hexagonal Ba<sub>2</sub>AgAuBi<sub>2</sub> (P-6m2) was studied in DFT-LDA, where its heat of formation equals -0.75 eV atom⁻¹.
orthorhombic TaVS<sub>5</sub> (Amm2) was studied in DFT (PBEsol), where its heat of formation equals -0.51 eV atom⁻¹.